Crystal; Space group; Method; Result
CaCl₉Mn₂Rb₃; P-3m1; r2SCAN+U+rVV10 shifted to the HSE06 gap; "n(0) 1.70; optical permittivity ε_opt 2.88; real part of the complex refractive index at 589 nm 1.72; Δn (long-wavelength limit) 0.000; birefringence at a wavelength of 589 nm 0.000; Abbe number (ν_d) 43"
Mn₂S₆Ti; C2/m; r2SCAN+rVV10 shifted to the HSE06 gap; "n(0) 3.68; optical permittivity ε_opt 13.5; real part of the complex refractive index at 589 nm 3.98; Δn (long-wavelength limit) 1.110; birefringence at a wavelength of 589 nm 0.952; energy at which direct absorption first reaches 1 per micrometre 0.95 eV"
Ag₂S₆UY₂; C2/m; r2SCAN shifted to the HSE06 gap; "n(0) 2.30; optical permittivity ε_opt 5.28; real part of the complex refractive index at 589 nm 2.40; Δn (long-wavelength limit) 0.109; birefringence at a wavelength of 589 nm 0.135; energy at which direct absorption first reaches 1 per micrometre 2.74 eV"
Ag₃BiTe₃; R-3; r2SCAN+rVV10 shifted to the HSE06 gap; "n(0) 4.36; optical permittivity ε_opt 19.0; real part of the complex refractive index at 589 nm 4.98; Δn (long-wavelength limit) 0.227; birefringence at a wavelength of 589 nm 1.050; energy at which direct absorption first reaches 1 per micrometre 1.41 eV"
K6GaAs3; P21/m; r2SCAN+rVV10 shifted to the HSE06 gap; "n(0) 2.55; optical permittivity ε_opt 6.51; real part of the complex refractive index at 589 nm 2.97; Δn (long-wavelength limit) 0.475; birefringence at a wavelength of 589 nm 0.576; energy at which direct absorption first reaches 1 per micrometre 1.27 eV"
Cs₂NpPr₂Se₆; C2/m; r2SCAN+rVV10 shifted to the HSE06 gap; "n(0) 2.22; optical permittivity ε_opt 4.91; real part of the complex refractive index at 589 nm 2.37; Δn (long-wavelength limit) 0.164; birefringence at a wavelength of 589 nm 0.236; energy at which direct absorption first reaches 1 per micrometre 2.64 eV"
C₁₁H₁₄Ag₂I₃NS₂; P-1; r2SCAN+rVV10 shifted to the HSE06 gap; "n(0) 1.99; optical permittivity ε_opt 3.94; real part of the complex refractive index at 589 nm 2.07; Δn (long-wavelength limit) 0.262; birefringence at a wavelength of 589 nm 0.323; Abbe number (ν_d) 14"
Cl₆CsMnMo; P312; r2SCAN+U+rVV10 shifted to the HSE06 gap; "n(0) 1.74; optical permittivity ε_opt 3.01; real part of the complex refractive index at 589 nm 1.77; Δn (long-wavelength limit) 0.010; birefringence at a wavelength of 589 nm 0.013; Abbe number (ν_d) 31"